| Formula | Case | Theory | Remark | Work-function-corrected C 1s BE shift (adsorbate-free surface Φ added) relative to C coordinated to 3 H and one N in tris(dimethylamino)cyclopentadienylhafnium vapor [eV] | Final-state (screening) part of the C 1s shift (relative to C bonded to 3 H and N in gaseous HfCp(NMe2)3, after adding the adsorbate-free surface's work function) [eV] |
|---|---|---|---|---|---|
| clean W(110) | C atom (bonded to 3 H and N; one of 6 alike) of intact adsorbed HfCp(NMe2)3, adsorption density 0.88 nm⁻² | r2SCAN ΔSCF on r2SCAN+rVV10 geometries | not checked against measurements; partly dissociated, with a bond stretched by over 18%; the hole is probably overscreened in this small cell; a charge-transfer final state, so the main line may lie higher | 0.09 | -1.40 |